First-principles data

ZrAuIn (space group F-43m) by r2SCAN + spin-orbit coupling -> depth of the split-off band below the valence-band maximum 0.52 eV, spin splitting ΔE<sub>VB</sub> 0.00 meV, spin-splitting energy ΔE (CB) 15 meV, linear spin-splitting coefficient of the conduction band 0.40 eV Å
YSBr (space group Pmmn) by r2SCAN + spin-orbit coupling -> depth of the split-off band below the valence-band maximum 0.17 eV, spin splitting ΔE<sub>VB</sub> 0.00 meV, valence-band spin-splitting constant 0.00 eV Å, spin-splitting energy ΔE (CB) 0.00 meV, linear spin-splitting coefficient of the conduction band 0.00 eV Å
SrCaS<sub>2</sub> (space group P4/mmm) by r2SCAN + spin-orbit coupling -> depth of the split-off band below the valence-band maximum 0.10 eV, spin splitting ΔE<sub>VB</sub> 0.00 meV, valence-band spin-splitting constant 0.00 eV Å, spin-splitting energy ΔE (CB) 0.00 meV, linear spin-splitting coefficient of the conduction band 0.00 eV Å
spinel Lu<sub>2</sub>CdS<sub>4</sub> by r2SCAN + spin-orbit coupling -> depth of the split-off band below the valence-band maximum 0.10 eV, spin splitting ΔE<sub>VB</sub> 0.00 meV, valence-band spin-splitting constant 0.00 eV Å, spin-splitting energy ΔE (CB) 0.00 meV, linear spin-splitting coefficient of the conduction band 0.00 eV Å
CuGaGeTe<sub>4</sub> (space group I-4) by r2SCAN + spin-orbit coupling -> depth of the split-off band below the valence-band maximum 0.66 eV, spin splitting ΔE<sub>VB</sub> 0.00 meV, valence-band spin-splitting constant 0.29 eV Å, spin-splitting energy ΔE (CB) 0.00 meV, linear spin-splitting coefficient of the conduction band 0.12 eV Å
Li<sub>4</sub>BaAs<sub>2</sub> (space group R-3m) by r2SCAN + spin-orbit coupling -> depth of the split-off band below the valence-band maximum 0.27 eV, spin splitting ΔE<sub>VB</sub> 0.00 meV, valence-band spin-splitting constant 0.00 eV Å, spin-splitting energy ΔE (CB) 0.00 meV, linear spin-splitting coefficient of the conduction band 0.00 eV Å
MgIn2SnAs4 (space group I-42m) by r2SCAN + spin-orbit coupling -> depth of the split-off band below the valence-band maximum 0.32 eV, spin splitting ΔE<sub>VB</sub> 0.00 meV, spin-splitting energy ΔE (CB) 0.00 meV, linear spin-splitting coefficient of the conduction band 0.05 eV Å
Mg<sub>6</sub>SeS<sub>5</sub> (space group C2/m) by r2SCAN + spin-orbit coupling -> depth of the split-off band below the valence-band maximum 0.17 eV, spin splitting ΔE<sub>VB</sub> 0.00 meV, valence-band spin-splitting constant 0.00 eV Å, spin-splitting energy ΔE (CB) 0.00 meV, linear spin-splitting coefficient of the conduction band 0.00 eV Å
BaGeF<sub>6</sub> (space group Fm-3m) by r2SCAN + spin-orbit coupling -> depth of the split-off band below the valence-band maximum 0.033 eV, spin splitting ΔE<sub>VB</sub> 0.00 meV, valence-band spin-splitting constant 0.00 eV Å, spin-splitting energy ΔE (CB) 0.00 meV, linear spin-splitting coefficient of the conduction band 0.00 eV Å
BaLuCuSe3 (space group Cmcm) by r2SCAN + spin-orbit coupling -> depth of the split-off band below the valence-band maximum 0.23 eV, spin splitting ΔE<sub>VB</sub> 0.00 meV, valence-band spin-splitting constant 0.00 eV Å, spin-splitting energy ΔE (CB) 0.00 meV, linear spin-splitting coefficient of the conduction band 0.00 eV Å
Mg<sub>2</sub>CdZnS<sub>4</sub> (space group I-42m) by r2SCAN + spin-orbit coupling -> depth of the split-off band below the valence-band maximum 0.066 eV, spin splitting ΔE<sub>VB</sub> 0.00 meV, spin-splitting energy ΔE (CB) 0.00 meV
SrCaSe2 (space group P4/nmm) by r2SCAN + spin-orbit coupling -> depth of the split-off band below the valence-band maximum 0.40 eV, spin splitting ΔE<sub>VB</sub> 0.00 meV, valence-band spin-splitting constant 0.00 eV Å, spin-splitting energy ΔE (CB) 0.00 meV, linear spin-splitting coefficient of the conduction band 0.00 eV Å